DFT results

When ScCu7O12 (space group Im-3) (-1.5% biaxial strain in the (110) plane) is calculated with DFT (PBEsol), the volume is 9.2 Å³/atom.
When InHf5N4 (space group C2/m) is calculated with PET-OMat-S (machine-learned potential), the ΔH_f is -0.88 eV atom⁻¹.
When In3Ga3AsSb5 (space group Pmm2) is calculated with r2SCAN meta-GGA, the volume is 25.0 Å³/atom.
When alpha-PbO2-type SnO2 (space group Pbcn) is calculated with HSE06 hybrid DFT, the strong-absorption edge at α = 10 × 10⁴ cm⁻¹ is 4.924 eV, the reflectance at 589 nm is 10.39 %, the index of refraction at 589 nm is 1.951, the Im(ñ) at 589 nm is 0.000, the index of refraction at 193 nm is 2.170 and the Im(ñ) at 193 nm is 0.362. In experiments on SnO2 (rutile, P42/mnm), the refractive index is 2 (approximate).